DFT results

Within r2SCAN+rVV10, anion-doped polar o-HfO2 with 3.12% of the anion sites occupied by N and 1.56% of the O sites vacant as charge compensation ((001) film at -2% biaxial strain, Hf32O61N2 cell) is found to have an average Z*_Born(Hf) of 5.17 e, an average Z*_Born(O) of -2.61 e and an average Z*_Born(N) of -3.07 e.